Compound  Symmetry  System  Functional  Result  lab value
epsilon-dititanium nitride  P42/mnm, No. 136  without spin polarization  r²SCAN  theoretical density 4.95 g/cm³; cohesive energy 6.18 eV/atom; Fermi-level density of states 0.454 per eV per atom  Ti2N (P42/mnm): density = 4.913 g/cm³ (X-ray density)
CaNbO3  Pnma, No. 62  -  PBEsol  theoretical density 4.98 g/cm³; formation energy ΔE_cp relative to the most competing phases 54 meV/atom; Fermi-level density of states 0.33 per eV per atom  -
KTiPSe5  C2/m, No. 12  -  r²SCAN  theoretical density 3.68 g/cm³; formation energy ΔE_cp relative to the most competing phases -16 meV/atom; cohesive energy 3.60 eV/atom  -
Mg3Ga  Pm-3m, No. 221  -  r²SCAN  theoretical density 2.95 g/cm³; formation energy ΔE_cp relative to the most competing phases 45 meV/atom; cohesive energy 2.07 eV/atom; Fermi-level density of states 0.37 per eV per atom  -
Na2ZrS3  C2/m  -  r²SCAN+rVV10  theoretical density 3.12 g/cm³; formation energy ΔE_cp relative to the most competing phases -64 meV/atom; cohesive energy 4.64 eV/atom  -
SrCa5O6  C2/m, No. 12  -  r²SCAN  theoretical density 3.71 g/cm³; formation energy ΔE_cp relative to the most competing phases 19 meV/atom; cohesive energy 5.59 eV/atom  -
Sc3Ni2Zn3  Cmcm  -  r²SCAN  theoretical density 5.64 g/cm³; formation energy ΔE_cp relative to the most competing phases 78 meV/atom; cohesive energy 3.61 eV/atom; Fermi-level density of states 0.71 per eV per atom  -
chromium(III) tantalate  I41md, No. 109  -  r²SCAN+rVV10  theoretical density 7.62 g/cm³; formation energy ΔE_cp relative to the most competing phases -18 meV/atom; cohesive energy 6.80 eV/atom  -
Ge2Te3  R-3m, No. 166  -  vdW-DF3-opt2  theoretical density 6.47 g/cm³; formation energy ΔE_cp relative to the most competing phases 48 meV/atom; Fermi-level density of states 0.60 per eV per atom  -
Mg5CdO6  P-3m1, No. 164  -  r²SCAN  theoretical density 4.61 g/cm³; formation energy ΔE_cp relative to the most competing phases 34 meV/atom; cohesive energy 4.88 eV/atom  -
LaGaTeO6  P312, No. 149  -  r²SCAN  theoretical density 5.96 g/cm³; formation energy ΔE_cp relative to the most competing phases -32 meV/atom; cohesive energy 5.14 eV/atom  -
GaMo4Te4Se4  F-43m, No. 216  -  r²SCAN  theoretical density 6.86 g/cm³; formation energy ΔE_cp relative to the most competing phases -15 meV/atom; cohesive energy 3.97 eV/atom  -
lithium zinc orthogermanate  Pc, No. 7  -  r²SCAN  theoretical density 4.16 g/cm³; formation energy ΔE_cp relative to the most competing phases -35 meV/atom; cohesive energy 4.53 eV/atom  -
Li2Sr3Nb4O13  I4/mmm, No. 139  -  r²SCAN+rVV10  theoretical density 5.27 g/cm³; formation energy ΔE_cp relative to the most competing phases 16 meV/atom; cohesive energy 6.39 eV/atom; Fermi-level density of states 0.16 per eV per atom  -
CdZn3S4  I-42m, No. 121  -  r²SCAN+rVV10  theoretical density 4.40 g/cm³; formation energy ΔE_cp relative to the most competing phases 10 meV/atom; cohesive energy 3.24 eV/atom  -
Mg3SnO  Pm-3m, No. 221  -  r²SCAN  theoretical density 4.21 g/cm³; formation energy ΔE_cp relative to the most competing phases 204 meV/atom; cohesive energy 3.39 eV/atom; Fermi-level density of states 0.08 per eV per atom  -
La4Pd5Cu2  P2/m, No. 10  -  r²SCAN  theoretical density 8.27 g/cm³; formation energy ΔE_cp relative to the most competing phases 20 meV/atom; cohesive energy 4.70 eV/atom; Fermi-level density of states 0.50 per eV per atom  -
MgCr2O4  Fd-3m  -  r²SCAN+U  theoretical density 4.39 g/cm³; formation energy ΔE_cp relative to the most competing phases -54 meV/atom  density = 4.415 g/cm³ (magnesiochromite, X-ray density)
Zn2TaN3  Cmc21, No. 36  -  r²SCAN  theoretical density 7.78 g/cm³; formation energy ΔE_cp relative to the most competing phases -107 meV/atom; cohesive energy 4.90 eV/atom  -
Hf2NbSi2  P4/mbm  -  r²SCAN  theoretical density 9.75 g/cm³; formation energy ΔE_cp relative to the most competing phases -30 meV/atom; cohesive energy 6.56 eV/atom; Fermi-level density of states 0.34 per eV per atom  -
NaPH2  C2/c  -  r²SCAN+rVV10  theoretical density 1.59 g/cm³; formation energy ΔE_cp relative to the most competing phases -15 meV/atom; cohesive energy 2.61 eV/atom  -
Pt2CdZn  P4/mmm, No. 123  -  r²SCAN  theoretical density 15.15 g/cm³; formation energy ΔE_cp relative to the most competing phases -4 meV/atom; cohesive energy 3.99 eV/atom; Fermi-level density of states 0.23 per eV per atom  -
ZrW3N4  Pm-3m  -  r²SCAN  theoretical density 13.69 g/cm³; formation energy ΔE_cp relative to the most competing phases 572 meV/atom; Fermi-level density of states 0.57 per eV per atom  -
HfZnAl2  P4/mmm, No. 123  -  r²SCAN  theoretical density 7.56 g/cm³; formation energy ΔE_cp relative to the most competing phases -11 meV/atom; cohesive energy 4.18 eV/atom; Fermi-level density of states 0.24 per eV per atom  -
SmNiTl  P-62m, No. 189  -  PBEsol  theoretical density 11.16 g/cm³; Fermi-level density of states 0.91 per eV per atom  -
La3Au3Sb4  I-43d, No. 220  -  r²SCAN  theoretical density 9.32 g/cm³; formation energy ΔE_cp relative to the most competing phases -69 meV/atom; cohesive energy 4.31 eV/atom  -
Ca3CoIrO6  R-3c  -  r²SCAN  theoretical density 5.91 g/cm³; formation energy ΔE_cp relative to the most competing phases 64 meV/atom; cohesive energy 5.43 eV/atom  -
SrAu8Bi3  R3m, No. 160  -  r²SCAN+rVV10  theoretical density 14.73 g/cm³; formation energy ΔE_cp relative to the most competing phases 19 meV/atom; cohesive energy 3.55 eV/atom; Fermi-level density of states 0.26 per eV per atom  -
GdTiO3  Pnma, No. 62  -  r²SCAN+U  theoretical density 7.09 g/cm³; formation energy ΔE_cp relative to the most competing phases -60 meV/atom  -
tetradymite-type Bi2Te2Se  R-3m  -  rev-vdW-DF2  theoretical density 7.59 g/cm³; formation energy ΔE_cp relative to the most competing phases -10 meV/atom  density = 8.08 g/cm³ (kawazulite, calculated from X-ray cell)
LaFe2Al10  Cmcm  -  r²SCAN  theoretical density 4.17 g/cm³; formation energy ΔE_cp relative to the most competing phases 8 meV/atom; cohesive energy 4.07 eV/atom; Fermi-level density of states 0.43 per eV per atom  -
TaCoP  Pnma  -  r²SCAN  theoretical density 11.97 g/cm³; formation energy ΔE_cp relative to the most competing phases -64 meV/atom; cohesive energy 6.16 eV/atom; Fermi-level density of states 0.43 per eV per atom  -